{"compound": "reaction Mo(acac)3(g) + 3/2 H2(g) → Mo(s) + 3 CH3CCC(CH3)O(g) + 3 H2O(g)", "system": "acac: acetylacetonate", "method": "ωB97M-V with measured sublimation enthalpies", "remark": "this method missed its lab check", "reaction enthalpy at 298 K [eV]": 5.94}